{"compound": "monoclinic Sr4Mg2Bi3P", "space_group": "Cm", "method": "r²SCAN", "directional harmonic mean hole mass ⟨1/m_h*⟩⁻¹ [mₑ]": 0.969, "Hill shear modulus [GPa]": 20.72, "modulus of elasticity (Hill average) [GPa]": 51.88, "excess enthalpy over a mechanical mixture of Cmc21 Sr2MgBi2 and Cmc21 Sr2MgP2 [meV/atom]": 20.55, "ν_VRH": 0.252, "isotropic aggregate V_P [km s⁻¹]": 3.469}